compound & system & theory & remark & stable charge state q for any E$_{F}$ in the a-InGaZn$_{4}$O$_{7}$ gap [e] \\
\hline
interstitial F atom in the vicinity of the a-Al$_{2}$O$_{3}$/a-InGaZn$_{4}$O$_{7}$ interface & on the a-Al$_{2}$O$_{3}$ side, 3.7 Å from interface 1, bonds to Al: 1 at charge +1, 2 at charge -1 & DFT-r2SCAN & one site in one model; shallow levels aren't counted & -1 \\
interstitial B atom in the vicinity of the a-HfO$_{2}$/a-InGaZn$_{4}$O$_{7}$ interface & 1.3 Å into the amorphous InGaZn4O7 from interface 2, bonded to 4 O at charge +3 & TASK & one site in one model; shallow levels aren't counted; includes a wider rearrangement of the stack & 3 \\